Simulation summary

Task: estimate the r2SCAN+D3(BJ) result for GaHgI4 (P-1).
Answer: theoretical density 5.503 g cm⁻³, average nearest-neighbor distance ⟨dNN⟩ 2.566 Å, lattice parameter a 7.237 Å, unit-cell edge length b 7.321 Å, length of lattice vector c 10.48 Å and avg. 1NN shell distance (I site) 2.614 Å

Task: estimate the r2SCAN meta-GGA result for Nb4Mo3Ni (Pmmm).
Answer: theoretical density 9.221 g cm⁻³, average nearest-neighbor distance ⟨dNN⟩ 2.721 Å, lattice parameter a 3.227 Å, unit-cell edge length b 4.497 Å, length of lattice vector c 8.914 Å and Ni-site bond length averaged over the 8 nearest neighbours 2.746 Å

Task: estimate the r2SCAN meta-GGA result for Cd2O6SbY (R3).
Answer: theoretical density 6.703 g cm⁻³, average nearest-neighbor distance ⟨dNN⟩ 2.062 Å, lattice parameter a 5.599 Å, length of lattice vector c 14.55 Å and Sb-site bond length averaged over the 6 nearest neighbours 1.997 Å

Task: estimate the r2SCAN meta-GGA result for InAl3As2SbP (Pm).
Answer: theoretical density 4.120 g cm⁻³, average nearest-neighbor distance ⟨dNN⟩ 2.472 Å, lattice parameter a 7.157 Å, unit-cell edge length b 4.136 Å, length of lattice vector c 7.197 Å and β (conventional cell) 109.5 degrees

Q: What does GGA-PBEsol give for PtReTi2 (P4/mmm)?
A: The theoretical density is 13.31 g cm⁻³, the average nearest-neighbor distance ⟨dNN⟩ is 2.686 Å, the lattice parameter a is 4.299 Å, the length of lattice vector c is 3.220 Å and the Re-site bond length averaged over the 12 nearest neighbours is 2.804 Å.

Q: What does r2SCAN meta-GGA give for Ba3Se9SrTa2 (P-3m1)?
A: The theoretical density is 5.563 g cm⁻³, the average nearest-neighbor distance ⟨dNN⟩ is 2.726 Å, the lattice parameter a is 7.288 Å, the length of lattice vector c is 10.20 Å and the avg. 1NN shell distance (Se site) is 2.586 Å.

Task: estimate the GGA-PBEsol result for AgGe2NaPt (I-4m2).
Answer: theoretical density 8.154 g cm⁻³, average nearest-neighbor distance ⟨dNN⟩ 2.670 Å, lattice parameter a 4.348 Å, length of lattice vector c 10.15 Å and Na-site bond length averaged over the 16 nearest neighbours 3.329 Å

Task: estimate the r2SCAN meta-GGA result for Al3As3Ga2NP (Cm).
Answer: theoretical density 4.166 g cm⁻³, average nearest-neighbor distance ⟨dNN⟩ 2.224 Å, lattice parameter a 12.61 Å, unit-cell edge length b 3.834 Å, length of lattice vector c 9.349 Å and β (conventional cell) 120.2 degrees